When the gas-phase ion-pair formation e⁻ + PH2(CF3) → PH2⁻ + CF3⁺ + e⁻ is calculated with ωB97M-V//ωB97X-D3(BJ) (remark: not checked against measurements), the 0 K thermochemical threshold energy is 10.85 eV.

We ran r2SCAN on r2SCAN+rVV10 geometries on one N2 molecule in SiCO glass without hydrogen (carbon content 9 at.%, represented by Si42C10O64) (passing through a ring of 10 Si, 1 C and 9 O at one periodic cell's bottleneck, centred 2.35 Å from the nearest atom of the undisturbed structure, closest contact 2.56 Å between N of the gas and O of the glass) (remark: not checked against measurements; the glass is a bond-switching model; for the intact gas, which may also react with the glass) and found that its permeation activation energy EP (maximum along the most favorable pathway through the glass, measured from the free gas) is 0.86 eV and its percolation barrier for diffusion through the glass, measured from the deepest site is 0.95 eV.